DFT results

| Formula | Space group | Case | Method | Calculated band gap [eV] |
|---|---|---|---|---|
| intermetallic Ti$_{2}$Sn | Cmcm, no. 63 | (0 0 1)-oriented surface, 11.1-Å-thick slab | DFT-HSE06 | 0.00 |